Relaxed structures from a DFT study of interstitial H near the interface of amorphous Al2O3 on SnO(001)

They can include metastable forms and reference structures, such as a clean host or a free molecule. Learned potentials proposed many of the starting structures, and made any amorphous part.

A periodic cell (Al50HO123Sn48, charge -1), relaxed in HSE06+D3(BJ):
222
Lattice="10.7281 0 0 0 10.7281 0 0 0 28.4067" pbc="T T T"
Sn 7.06 2.018 1.718
Sn 4.501 4.649 1.708
Sn 9.909 4.736 1.694
Sn 7.15 7.422 1.691
Sn 9.699 10.124 1.716
Sn 1.714 2.019 1.758
Sn 1.813 7.442 1.871
Sn 4.289 10.023 1.896
O 8.503 3.405 2.773
O 3.209 6.034 2.845
O 5.896 6.004 2.813
O 8.582 6.092 2.812
O 0.354 8.786 2.841
O 5.633 0.64 2.86
O 0.283 0.728 2.889
O 8.31 0.738 2.939
O 3.141 3.338 2.904
O 0.551 6.104 2.908
O 5.714 8.686 2.87
O 8.406 8.775 2.928
O 2.947 0.658 2.989
O 5.821 3.323 2.962
O 0.448 3.411 2.957
O 3.035 8.688 3.14
Sn 9.74 2.074 4.032
Sn 7.209 4.714 3.982
Sn 9.804 7.42 4.017
Sn 7.047 10.079 4.048
Sn 4.41 2.015 4.077
Sn 1.829 4.694 4.052
Sn 4.511 7.303 4.068
Sn 1.608 10.098 4.115
Sn 1.741 1.907 6.544
Sn 7.103 2.017 6.528
Sn 4.512 4.61 6.53
Sn 9.874 4.641 6.525
Sn 1.804 7.268 6.516
Sn 7.175 7.382 6.519
Sn 4.396 9.988 6.526
Sn 9.751 10.011 6.526
O 5.712 0.651 7.588
O 8.397 0.676 7.638
O 3.143 3.225 7.625
O 5.877 6.012 7.606
O 8.56 6.039 7.603
O 0.402 8.616 7.578
O 3.027 0.541 7.689
O 0.355 0.564 7.669
O 0.444 3.246 7.69
O 8.501 3.355 7.662
O 0.523 5.927 7.673
O 3.19 5.908 7.652
O 3.096 8.588 7.688
O 5.775 8.701 7.653
O 8.456 8.72 7.737
O 5.825 3.332 7.752
Sn 4.433 1.926 8.821
Sn 9.787 1.947 8.814
Sn 1.83 4.577 8.811
Sn 7.193 4.701 8.804
Sn 4.488 7.294 8.795
Sn 9.859 7.318 8.802
Sn 1.715 9.927 8.803
Sn 7.079 10.056 8.81
Sn 1.777 1.737 11.266
Sn 9.823 4.504 11.318
Sn 4.617 4.583 11.312
Sn 1.898 7.085 11.289
Sn 7.158 7.36 11.278
Sn 4.469 9.909 11.338
Sn 9.734 9.918 11.305
Sn 7.112 2.012 11.387
O 8.656 6.107 12.157
O 5.748 6.154 12.185
O 3.169 3.045 12.315
O 0.46 8.4 12.323
O 0.373 0.378 12.402
O 8.402 0.61 12.405
O 5.731 0.68 12.415
O 0.498 3.049 12.426
O 3.047 0.384 12.473
O 0.534 5.722 12.456
O 3.178 5.721 12.462
O 3.166 8.432 12.451
O 5.873 8.768 12.529
O 8.563 3.287 12.6
O 5.793 3.351 12.667
O 8.567 8.706 12.699
Sn 9.87 7.176 13.346
Sn 1.893 4.341 13.506
Sn 9.859 1.809 13.641
Sn 4.411 1.856 13.647
Sn 4.58 7.187 13.602
Sn 1.746 9.785 13.575
Sn 7.118 10.089 13.678
Sn 7.2 4.082 14.119
H 7.194 2.328 14.713
O 10.454 4.536 15.651
Al 10.386 6.499 15.86
O 1.492 6.239 16.051
Al 1.376 4.503 16.484
O 3.083 8.778 16.462
O 0.096 8.179 16.674
O 8.954 6.049 16.948
Al 1.865 7.696 16.938
O 2.584 3.471 17.054
Al 9.555 4.386 17.154
O 8.895 0.037 17.335
O 0.567 1.592 17.348
O 8.659 2.974 17.64
Al 9.877 9.281 17.646
Al 3.869 9.768 17.605
O 5.837 4.037 17.682
Al 2.188 1.994 17.829
O 3.381 0.683 17.922
Al 9.702 1.51 17.905
O 8.317 8.536 17.988
O 5.662 9.399 17.994
O 0.316 4.7 18.069
Al 7.343 10.21 18.194
Al 6.976 2.971 18.395
Al 8.374 6.845 18.397
O 4.397 6.67 18.508
O 6.717 1.229 18.722
O 1.748 7.097 18.654
O 6.777 6.63 18.94
Al 5.745 5.143 19.025
Al 5.553 7.897 18.984
O 3.086 9.303 19.138
O 10.719 9.421 19.216
Al 0.514 5.912 19.364
O 9.598 1.215 19.626
O 9.474 6.183 19.599
O 2.216 1.94 19.696
Al 3.241 6.159 19.695
Al 3.026 0.271 19.825
O 7.074 4.071 19.826
Al 1.59 8.572 19.928
O 7.684 10.11 19.982
O 1.898 5.021 20.218
O 4.564 5.131 20.432
Al 6.43 0.769 20.479
Al 9.548 10.079 20.452
O 4.569 0.585 20.663
O 5.692 8.39 20.711
Al 2.104 3.307 20.813
O 0.556 7.277 20.78
O 3.004 7.344 21.043
Al 9.995 2.01 21.093
O 1.891 9.989 21.09
O 8.946 8.464 21.311
O 6.254 2.28 21.443
Al 9.429 6.68 21.365
Al 7.236 8.999 21.53
O 0.577 3.056 21.593
Al 7.251 3.872 21.583
O 10.07 0.389 21.846
O 8.855 3.14 21.825
O 3.566 3.161 21.811
O 7.881 5.795 21.907
Al 4.466 7.913 21.91
Al 4.628 1.79 21.972
Al 1.499 6.415 22.064
O 6.853 10.666 22.109
Al 4.346 4.836 22.217
O 10.591 5.582 22.346
O 4.999 6.482 22.722
Al 2.099 9.462 22.738
Al 10.115 3.902 22.91
O 2.641 5.28 22.903
O 6.014 4.311 23.008
O 3.86 9.202 22.963
Al 6.736 6.341 23.132
O 6.913 8.227 23.09
O 1.502 7.829 23.226
Al 7.38 0.597 23.614
Al 10.506 0.557 23.56
O 4.393 1.065 23.556
O 1.369 10.592 23.837
O 10.5 2.284 23.91
O 7.293 2.254 24.122
O 8.94 10.667 24.114
O 9.127 4.384 24.33
Al 4.668 9.964 24.354
Al 2.666 4.809 24.627
Al 5.864 3.334 24.669
O 4 3.652 24.65
O 7.147 6.615 24.835
O 6.414 10.381 24.818
Al 1.461 7.424 24.93
Al 6.933 8.423 24.89
Al 3.738 1.809 25.092
O 1.082 4.282 25.19
O 5.14 8.39 25.246
Al 8.394 2.975 25.406
O 2.9 6.417 25.41
O 10.683 6.699 25.446
Al 0.494 2.529 25.548
O 3.608 10.601 25.63
O 2.094 1.813 25.685
Al 10.095 5.008 25.684
O 1.449 8.886 25.804
Al 1.689 10.704 25.8
O 10.688 0.557 25.929
O 5.299 2.021 25.881
O 6.987 4.011 25.884
Al 9.086 10.575 25.895
O 8.476 8.837 26.005
Al 7.071 5.694 26.331
Al 4.328 7.196 26.295
Al 6.318 0.723 26.418
O 8.022 1.156 26.417
O 9.86 3.299 26.428
Al 9.603 7.531 26.649
O 8.779 5.955 26.833
O 5.556 6.208 26.976
O 3.433 8.225 27.432
Al 3.883 9.981 27.401
Al 1.605 8.666 27.6
O 5.524 10.491 27.577
O 2.127 10.387 27.673
O 10.684 8.13 27.857

A periodic cell (Al100HO246Sn96, charge +1), relaxed in HSE06+D3(BJ):
443
Lattice="10.7281 10.7281 0 -10.7281 10.7281 0 0 0 28.4067" pbc="T T T"
Sn 4.51 4.624 1.713
Sn -0.815 4.717 1.701
Sn -3.585 7.365 1.708
Sn 7.144 7.372 1.703
Sn -1.05 10.097 1.721
Sn 9.673 10.1 1.724
Sn -3.683 12.688 1.721
Sn 7.042 12.69 1.733
Sn 4.513 15.349 1.725
Sn -0.808 15.446 1.698
Sn 1.696 2.021 1.759
Sn 1.703 12.751 1.764
Sn 1.811 7.45 1.875
Sn -6.457 9.988 1.897
Sn 4.27 9.995 1.9
Sn 1.815 18.173 1.876
O -2.226 3.358 2.762
O 3.221 6.032 2.841
O -2.223 14.086 2.752
O -2.134 16.772 2.844
O 3.223 16.757 2.849
O 0.254 0.736 2.89
O 3.14 3.337 2.921
O -4.82 5.949 2.867
O -2.137 6.04 2.852
O 5.908 5.951 2.854
O 0.559 6.115 2.931
O -5.03 8.629 2.879
O 5.697 8.632 2.876
O -2.338 8.725 2.945
O 8.389 8.728 2.949
O 0.337 8.793 2.868
O -5.119 11.313 2.898
O 5.607 11.315 2.908
O 0.258 11.463 2.888
O 3.143 14.065 2.933
O 0.562 16.841 2.935
O 0.337 19.521 2.862
O 0.446 3.419 2.996
O -7.809 11.385 2.99
O -2.443 11.419 2.975
O 2.922 11.389 3
O 8.282 11.421 2.986
O -4.907 13.995 2.979
O 5.822 13.994 2.996
O 0.449 14.146 2.997
O -7.713 8.683 3.191
O 3.014 8.687 3.19
Sn -1.005 2.057 4.033
Sn -3.506 4.655 3.995
Sn -0.924 7.397 4.026
Sn -1.005 12.783 4.026
Sn -3.506 15.384 3.98
Sn -0.923 18.126 4.023
Sn 1.837 4.701 4.052
Sn -6.224 7.275 4.081
Sn 4.503 7.276 4.073
Sn -3.704 10.026 4.055
Sn 7.021 10.026 4.062
Sn -9.143 10.102 4.113
Sn 1.586 10.104 4.118
Sn -6.338 12.712 4.074
Sn 4.391 12.713 4.09
Sn 1.838 15.428 4.06
Sn 1.712 1.946 6.541
Sn 4.533 4.584 6.517
Sn 7.167 7.308 6.533
Sn -6.372 9.948 6.549
Sn -3.658 12.67 6.511
Sn -0.829 15.353 6.529
Sn -0.832 4.632 6.555
Sn -3.557 7.308 6.569
Sn 1.799 7.312 6.558
Sn 4.351 9.949 6.573
Sn -1.007 9.985 6.56
Sn 9.708 9.993 6.56
Sn 1.708 12.669 6.576
Sn 7.077 12.659 6.571
Sn 4.527 15.321 6.579
Sn 1.814 18.029 6.563
O 3.143 3.258 7.639
O 3.221 5.933 7.634
O -5.062 11.298 7.64
O -2.224 14.013 7.606
O -2.143 16.698 7.647
O 0.303 0.61 7.676
O -2.213 3.286 7.655
O -4.823 5.942 7.729
O 5.903 5.93 7.671
O -2.143 5.974 7.685
O 0.551 5.971 7.738
O -4.976 8.633 7.692
O 5.737 8.603 7.679
O 0.375 8.652 7.672
O -7.751 11.3 7.686
O -2.391 11.343 7.692
O 0.29 11.336 7.705
O 2.975 11.298 7.72
O 5.661 11.288 7.69
O 3.132 13.985 7.694
O 0.544 16.695 7.72
O 3.219 16.669 7.699
O 0.374 19.382 7.659
O 0.468 3.293 7.78
O -7.657 8.62 7.805
O 3.067 8.607 7.817
O 8.423 8.643 7.776
O -2.302 8.66 7.798
O 8.343 11.331 7.753
O -4.903 13.979 7.763
O 0.434 14.01 7.793
O 5.824 13.977 7.814
Sn -0.958 1.938 8.831
Sn -3.507 4.613 8.843
Sn 1.872 4.612 8.813
Sn 4.491 7.24 8.817
Sn -0.877 7.3 8.849
Sn -9.052 9.98 8.821
Sn -3.691 10.008 8.825
Sn -6.33 12.63 8.813
Sn -1 12.667 8.812
Sn -3.51 15.34 8.795
Sn 1.836 15.341 8.843
Sn -0.883 18.023 8.82
Sn -6.235 7.279 8.853
Sn 1.674 9.971 8.852
Sn 7.033 9.962 8.853
Sn 4.398 12.626 8.853
Sn 1.747 1.765 11.292
Sn -0.758 4.49 11.282
Sn 1.876 7.259 11.311
Sn -0.996 9.924 11.322
Sn 9.662 9.951 11.305
Sn 1.685 12.528 11.307
Sn -0.837 15.237 11.296
Sn -6.151 15.272 11.314
Sn 4.601 15.263 11.33
Sn 1.943 17.942 11.29
Sn 7.124 7.154 11.375
Sn -3.573 7.318 11.371
Sn 4.354 9.837 11.421
Sn -3.667 12.584 11.433
Sn 7.09 12.579 11.383
Sn -6.348 9.976 11.456
O 3.283 5.87 12.322
O 3.147 13.867 12.33
O -2.018 16.691 12.314
O 0.392 19.274 12.321
O 0.247 0.546 12.358
O -2.125 3.207 12.419
O -2.072 5.902 12.356
O 0.614 5.885 12.443
O 0.392 8.55 12.42
O -2.424 11.208 12.415
O 0.626 16.584 12.397
O 3.295 16.574 12.444
O 0.635 3.185 12.508
O -4.752 5.941 12.503
O -7.835 11.157 12.483
O 0.256 11.246 12.453
O 2.943 11.2 12.492
O 5.643 11.189 12.509
O -7.231 13.883 12.533
O 0.361 13.903 12.549
O -4.717 16.327 12.548
O 5.755 8.441 12.562
O -7.626 8.514 12.613
O 8.462 8.565 12.623
O -4.928 8.731 12.573
O 8.306 11.236 12.552
O -2.483 13.945 12.628
O 5.86 13.937 12.616
O -2.245 8.546 12.675
O 3.06 8.518 12.702
O -5.077 11.533 12.706
Sn -0.819 7.176 13.401
Sn -0.796 17.945 13.361
Sn 1.915 15.203 13.536
Sn -0.898 1.874 13.647
Sn 2.002 4.474 13.551
Sn -3.452 4.564 13.639
Sn -9.088 9.879 13.647
Sn -6.224 7.209 13.729
Sn 1.649 9.931 13.706
Sn 7.044 9.889 13.702
Sn -3.642 9.987 13.744
Sn -0.974 12.612 13.697
Sn 4.366 12.572 13.655
Sn 4.441 7.161 13.752
Sn -6.474 12.521 14.041
Sn -3.386 15.41 13.975
O -4.971 14.039 14.552
H -5.106 14.246 15.499
O -0.215 4.557 15.646
O -0.219 15.292 15.643
Al -0.299 6.516 15.909
Al -0.3 17.257 15.89
O 1.534 6.257 16.077
O 1.532 16.992 16.065
O -7.631 8.805 16.405
O 3.114 8.789 16.405
Al 1.388 4.537 16.566
Al 1.39 15.271 16.556
O 0.126 8.199 16.669
O 0.121 18.933 16.663
O -1.762 6.051 16.927
O -1.747 16.795 16.931
O 2.615 3.472 17.01
Al 1.902 7.722 16.962
O 2.602 14.198 17.005
Al 1.896 18.456 16.958
Al -1.168 4.382 17.127
Al -1.162 15.123 17.129
O 0.565 1.641 17.307
O -1.822 10.769 17.306
O 8.904 10.773 17.308
O 0.572 12.344 17.298
O -2.075 2.974 17.593
Al -0.842 9.287 17.645
Al -6.85 9.789 17.576
Al 3.883 9.784 17.576
O -2.063 13.703 17.583
O -4.863 14.753 17.595
Al -0.844 20.019 17.645
O 5.832 14.763 17.669
Al -8.535 12.729 17.807
Al 2.197 12.728 17.8
Al -1.021 1.519 17.892
O -7.331 11.433 17.878
O 3.395 11.425 17.873
Al -1.012 12.242 17.884
O -2.403 8.536 17.957
O 8.324 8.542 17.968
O -5.062 9.405 17.964
O 5.667 9.4 17.963
O 0.31 4.713 18.073
O 0.315 15.442 18.072
Al -3.377 10.209 18.178
Al 7.349 10.216 18.185
Al -2.356 6.848 18.384
Al -3.734 13.694 18.367
Al 6.977 13.705 18.385
Al -2.349 17.582 18.386
O -6.351 6.695 18.48
O 4.382 6.673 18.463
O 1.74 17.84 18.649
O 1.746 7.105 18.651
O -4.006 11.959 18.684
O 6.723 11.96 18.696
O -3.96 6.635 18.9
O -3.961 17.348 18.867
Al -4.977 5.142 19.013
Al -5.181 7.904 18.965
Al 5.551 7.893 18.953
Al -4.991 15.863 18.967
O -7.669 9.324 19.086
O 3.061 9.318 19.084
O -0.01 9.43 19.21
O -0.009 20.16 19.209
Al 0.511 5.928 19.383
Al 0.514 16.658 19.379
O -1.126 1.231 19.607
O -1.257 6.197 19.588
O -1.128 11.963 19.599
O -1.257 16.919 19.588
Al 3.246 6.166 19.681
O -8.512 12.677 19.663
O 2.218 12.676 19.659
Al 3.248 16.899 19.689
O -3.641 4.082 19.805
Al -7.706 11.007 19.81
Al 3.023 11.007 19.805
O -3.667 14.804 19.774
Al 1.598 8.579 19.928
Al 1.596 19.309 19.927
O -3.04 10.117 19.959
O 7.689 10.118 19.965
O 1.905 5.023 20.189
O 1.907 15.754 20.19
O 4.573 5.133 20.389
Al -1.183 10.08 20.448
Al 9.548 10.082 20.45
O 4.575 15.879 20.415
Al -4.296 11.503 20.455
Al 6.431 11.505 20.462
O -6.157 11.32 20.632
O 4.569 11.32 20.633
O -5.038 8.398 20.689
O 5.696 8.387 20.676
Al 2.103 3.311 20.794
O 0.557 7.286 20.772
Al 2.104 14.041 20.79
O 0.555 18.015 20.771
O 3.009 7.365 21.012
O 3.003 18.097 21.021
Al -0.736 2.02 21.08
O -8.823 10.003 21.072
O 1.907 10.001 21.069
Al -0.736 12.75 21.072
O -1.788 8.472 21.3
O -1.787 19.198 21.299
Al -1.313 6.688 21.361
O -4.472 13.021 21.402
O 6.253 13.019 21.415
Al -1.311 17.415 21.358
Al -3.499 9.007 21.521
Al 7.231 9.007 21.517
Al -3.483 14.615 21.548
O 0.576 3.066 21.571
Al -3.477 3.883 21.57
O 0.576 13.795 21.566
O -1.875 3.151 21.81
O -0.659 11.129 21.824
O 10.071 11.126 21.83
O -7.158 13.896 21.779
O -1.877 13.888 21.791
O 3.568 13.899 21.781
O -2.856 5.807 21.891
Al -6.259 7.924 21.898
Al 4.472 7.925 21.89
Al -6.095 12.526 21.947
Al 4.628 12.527 21.948
O -2.861 16.531 21.876
Al 1.493 6.429 22.063
O -3.878 10.679 22.087
O 6.846 10.675 22.091
Al 1.492 17.159 22.064
Al 4.346 4.84 22.188
Al 4.344 15.572 22.205
O -0.142 5.592 22.328
O -0.144 16.321 22.328
O -5.737 6.49 22.708
O 4.992 6.484 22.689
Al -8.625 9.48 22.726
Al 2.105 9.479 22.724
Al -0.616 3.911 22.898
O 2.639 5.288 22.875
O -6.867 9.214 22.946
O 3.865 9.213 22.94
Al -0.62 14.64 22.891
O 2.636 16.02 22.882
O -4.716 15.045 22.977
O 6.014 15.049 22.99
Al -4.001 6.346 23.123
O -3.831 8.238 23.077
O 6.893 8.233 23.07
Al -4.002 17.07 23.113
O 1.505 7.845 23.212
O 1.501 18.575 23.213
Al -0.229 0.569 23.549
Al -0.229 11.298 23.543
O -6.332 11.807 23.532
O 4.391 11.805 23.532
Al -3.355 11.336 23.597
Al 7.371 11.338 23.598
O -9.361 10.611 23.817
O 1.365 10.609 23.814
O -0.234 2.298 23.89
O -0.237 13.027 23.885
O -1.795 10.677 24.092
O 8.931 10.678 24.094
O -3.439 12.994 24.101
O 7.289 12.995 24.108
O -1.608 4.4 24.314
Al -6.06 9.976 24.334
Al 4.668 9.976 24.331
O -1.609 15.129 24.308
Al 2.664 4.823 24.603
Al -4.868 14.072 24.647
O -6.731 14.393 24.622
O 3.997 14.395 24.623
Al 2.661 15.551 24.608
Al 5.861 14.074 24.655
O -3.59 6.626 24.824
O -4.319 10.393 24.806
O 6.408 10.392 24.805
O -3.592 17.351 24.816
Al 1.458 7.439 24.916
Al -3.8 8.434 24.88
Al 6.926 8.431 24.874
Al 1.458 18.168 24.918
Al -6.996 12.554 25.065
Al 3.732 12.554 25.064
O 1.077 4.299 25.162
O -5.594 8.407 25.244
O 5.133 8.405 25.238
O 1.075 15.025 25.165
Al -2.339 2.992 25.391
O 2.897 6.43 25.39
O -0.048 6.716 25.436
Al -2.341 13.72 25.385
O 2.896 17.158 25.394
O -0.048 17.443 25.436
Al 0.491 2.55 25.526
Al 0.488 13.276 25.523
O -7.13 10.613 25.601
O 3.598 10.611 25.599
Al -0.638 5.025 25.667
O -8.639 12.557 25.663
O 2.088 12.557 25.659
Al -0.639 15.752 25.663
O 1.436 8.907 25.785
Al -9.048 10.725 25.771
Al 1.679 10.725 25.769
O 1.436 19.635 25.786
O -0.049 0.571 25.904
O -3.747 4.024 25.872
Al -1.652 10.59 25.873
Al 9.075 10.588 25.874
O -0.048 11.301 25.903
O -5.437 12.761 25.86
O 5.289 12.76 25.861
O -3.749 14.752 25.864
O 8.471 8.848 25.993
O -2.255 8.851 25.996
Al -3.663 5.707 26.322
Al -6.405 7.205 26.286
Al 4.323 7.205 26.283
Al -3.664 16.434 26.316
O -0.871 3.315 26.412
Al -4.421 11.464 26.407
Al 6.306 11.463 26.406
O -2.716 11.894 26.406
O 8.011 11.893 26.41
O -0.874 14.043 26.407
Al -1.126 7.546 26.639
Al -1.127 18.273 26.639
O -1.952 5.971 26.826
O -1.955 16.699 26.822
O -5.175 6.225 26.976
O 5.554 6.226 26.972
O -7.311 8.237 27.42
O 3.418 8.237 27.418
Al -6.856 9.992 27.353
Al 3.871 9.992 27.352
Al 1.597 8.692 27.573
O -5.228 10.519 27.576
O 5.499 10.517 27.575
Al 1.596 19.42 27.573
O -8.601 10.408 27.657
O 2.127 10.408 27.655
O -0.042 8.141 27.857
O -0.043 18.869 27.856
